Calculated properties

We ran PBEsol on S substituting for N in zinc-blende MnN [F-43m] (1 in 16) and found that its cell parameter a is 4.256 angstrom, its average of the 4 shortest interatomic distances from the doping site is 2.182 angstrom and its relative change in volume per atom is 3.614 %. When monoclinic Si₇Ge [Cm, no. 8] is calculated with r2SCAN, the cell parameter a is 14.36 angstrom, the b is 3.849 angstrom and the c is 6.660 angstrom. When a substitutional Cu dopant in face-centered cubic Pd (1-in-27 replacement) is calculated with PBEsol, the cell parameter a is 3.864 angstrom, the average of the 12 shortest interatomic distances from the doping site is 2.707 angstrom and the relative change in volume per atom is -0.681 %. We ran PBE on N substituting for Ge in cubic Si₄GeC₃ [P4̄3m, no. 215] (1-in-4 replacement) and found that its cell parameter a is 4.605 angstrom, its average of the 4 shortest interatomic distances from the doping site is 1.943 angstrom and its relative change in volume per atom is -5.851 %.